We ran PET-OMat-S (machine-learned potential) on Heusler Ni2SnV (Fm-3m, No. 225) and found that its formation energy is -0.12 eV per atom. When TiNiZnIn (F-43m) is calculated with BEEF-vdW, the lowest optical phonon at the zone centre (negative if imaginary) is 123.5 cm⁻¹. When CGa3N3Si (Pm, No. 6) is calculated with r2SCAN+D3(BJ)-ATM, the volume is 11.0 Å³ per atom. When CSi7 (Amm2, No. 38) (+1.12% [100]/[001] shear strain) is calculated with DFT (PBEsol), the calculated band gap is 0.00 eV. When Al2B2GaN5 (Cm, No. 8) is calculated with hybrid DFT (HSE06) (remark: without LO-TO splitting), the highest zone-center phonon frequency is 1028 cm⁻¹. We ran SCAN+rVV10 on AuF6O2 (P-1, No. 2) and found that its net magnetic moment is 0.11 μB per atom. We ran DFT (PBEsol) on AlB2N3 (Imm2, No. 44) (under 8 GPa pressure) and found that its volume is 7.1 Å³ per atom. We ran hybrid DFT (HSE06) on A15 AuV3 (Pm-3n, No. 223) (-2.4% equibiaxial strain in (001)) (remark: doubtful: the average over energy may be far from the value at the Fermi level itself, and can even change the other way) and found that its density of states within about 0.2 eV of the Fermi level is 0.773 states/eV per atom.